Calculations on TiTa2Al4 (I4/mmm) with DFT-HSE06 (remark: doubtful: the average over energy may be far from the value at the Fermi level itself, and can even change the other way) yield an electronic density of states near the Fermi level (within about 0.2 eV) of 0.221 states/eV per atom.
Calculations on Sn3SiGe4 (Cm) (external pressure of 1 GPa) with SCAN yield an electronic density of states near the Fermi level (within about 0.2 eV) of 0.085 states/eV per atom.
Calculations on Ta3Au2 (I4/mmm) with DFT-PBEsol yield an electronic density of states near the Fermi level (within about 0.2 eV) of 0.617 states/eV per atom.
Calculations on RbNaHgF6 (P312) with DFT-HSE06 yield an electronic density of states near the Fermi level (within about 0.2 eV) of 1.189 states/eV per atom.
With AM05, we obtain for Fe3GaAl2 (P4/mmm) (remark: doubtful: the cell isn't fully relaxed) an electronic density of states near the Fermi level (within about 0.2 eV) of 1.269 states/eV per atom, a spin polarization P close to the Fermi level of -25.81 % and a largest local magnetic moment (spin contribution) of 0.818 μB.
Calculations on Hf2Pd (I4/mmm) with DFT-PBEsol yield an electronic density of states near the Fermi level (within about 0.2 eV) of 0.601 states/eV per atom and an average electron speed at the Fermi level of 4.795 10⁵ m/s.
Calculations on LiAgPtSn (F-43m) with DFT (LDA) yield an electronic density of states near the Fermi level (within about 0.2 eV) of 0.304 states/eV per atom, an average electron speed at the Fermi level of 10.60 10⁵ m/s, a GH of 18.76 GPa, a Young's modulus E in the Hill approximation of 53.62 GPa, a c11 of 126.3 GPa and a c12 of 125.8 GPa.
With DFT-HSE06, we obtain for Mo2SiGe3 (C2) an electronic density of states near the Fermi level (within about 0.2 eV) of 0.067 states/eV per atom.